transition-state theory on optB88-vdW//r2SCAN+rVV10 run on bare Ru(0001), reaction [C4H9S]* + Si(OH)(OtBu)3 → OH* + [C4H9S]Si(OtBu)3 (Si(OH)(OtBu)3 = tris(tert-butoxy)(hydroxy)silane) at a full inhibitor layer of butanethiol (bound by BuSH → C4H9S* + ½ H2; 5.7 per nm²), less one molecule per cell,, 1.57 nm² cell, gas at 10 Pa (remark: not checked against measurements; a surface atom is drawn up, over an unknown barrier; an inhibitor lifts off the surface, over an unknown barrier; from a constrained structure, not a true saddle; with estimated vibrations) finished: log10(k/s⁻¹) from the adsorbed state at 250 °C = -51.7
rev-vdW-DF2//r2SCAN+rVV10 run on non-crystalline HfO₂ with 6.7 surface OH groups per square nanometer, reaction O-H* + HfCp(OMe)3 → O-Hf(C5H5)(OMe)2* + MeOH (HfCp(OMe)3 = (cyclopentadienyl)trimethoxohafnium) at a full inhibitor layer of aniline (bound by aniline + OH* → C6H6N* + H2O; 4.2 per nm²), less one molecule per cell,, cell footprint 1.19 nm² (remark: not checked against measurements; one patch of a glass that a learned potential made) finished: ΔE, separated reactants → adsorbed products = -0.89 eV, ΔE, separated reactants → separated products = -0.46 eV
optB88-vdW//r2SCAN+rVV10 run on hydroxylated (1̄11) surface of monoclinic ZrO₂, with 4.5 bridging OH groups per nm², reaction Ru(acac)3 → Ru(acac)2* + acac* (Ru(acac)3 = tris(acetylacetonato)ruthenium), cell footprint 1.33 nm² (remark: r2SCAN+rVV10 missed its lab check on barriers; a lower, reacted state exists) finished: reaction barrier from the adsorbed state = 0.87 eV
transition-state theory on ωB97M-V//r2SCAN+rVV10 run on non-crystalline SiO₂ with 4.1 surface OH groups per square nanometer, bis(ethylcyclopentadienyl)ruthenium adsorbed on a full inhibitor layer of octylphosphonic acid (bound by OctPO3H2 + OH* → PC8H18O3* + H2O; 4.1 per nm²), 1.45 nm² slab cell, gas phase at 10 Pa (remark: not checked against measurements; one patch of a glass that a learned potential made; the slab has a lower form; with estimated vibrations) finished: log10 of the equilibrium fractional coverage of the molecular (non-dissociated) precursor state at 250 °C, ignoring its reactions = -8.2
transition-state theory on r2SCAN+rVV10 run on W(110) with a (2×1) overlayer of 0.5 ML O in threefold hollow sites, reaction C4H9S* → C4H9* + S* at a full inhibitor layer of butanethiol (bound by BuSH → C4H9S* + ½ H2; 5.3 per nm²), cell footprint 1.70 nm² (remark: this method missed its lab check on layers' densities and losses; with estimated vibrations) finished: decadic logarithm of the prefactor k0 (in s⁻¹) for the forward step at 250 °C = 13.7, log10 k_fwd (k_fwd in s⁻¹) at 250 °C = 5.4
rev-vdW-DF2//r2SCAN+rVV10 run on TiN(100) (clean surface), reaction W(CO)6 → W(CO)5* + CO* at a full inhibitor layer of aniline (bound by aniline → C6H6N* + ½ H2; 4.5 per nm²), cell footprint 1.78 nm² (remark: not checked against measurements; an unconfirmed saddle; its electronic state is in doubt) finished: reaction barrier from the adsorbed state = 2.43 eV
r2SCAN+rVV10 run on a-TiO₂ (4.1 OH nm⁻²) with adsorbed Mo(C₆H₆) formed from Mo(C₆H₆)₂ by release of C₆H₆, reaction Mo(C6H6)* + H2 → Mo(H2)* + C6H6 (with the co-reactant's H-H bond parted), cell footprint 1.46 nm² (remark: not checked against measurements; a lower path may exist; a spin crossing wasn't calculated; one patch of a glass that a learned potential made; the precursor's own reaction is doubtful) finished: reaction barrier from the adsorbed state = 1.03 eV, transition-state energy relative to the separated reactants = 0.54 eV
transition-state theory on optB88-vdW//r2SCAN+rVV10 run on native oxide of tungsten, modeled as amorphous WO₃ with 4.1 OH per nm², reaction C5H13O3Si* + H* → C5H14O3Si at a full inhibitor layer of trimethoxy(propyl)silane (bound by Si(nPr)(OMe)3 + H* → SiC5H13O2* + CH4O; 2.0 per nm²), cell footprint 1.46 nm² (remark: r2SCAN+rVV10 missed its lab check on layers' densities and losses; one patch of a glass that a learned potential made; other bonds change too; the reference surface relaxed to a lower form) finished: log10 of the site-normalised net rate (s⁻¹) at 150 °C, parallel reactions not considered = -10.2, log10 of the site-normalised net rate (s⁻¹) at 250 °C, parallel reactions not considered = -4.6, log10 of the site-normalised net rate (s⁻¹) at 350 °C, parallel reactions not considered = -1.5, log10 of the site-normalised net rate (s⁻¹) at 450 °C, parallel reactions not considered = 0.5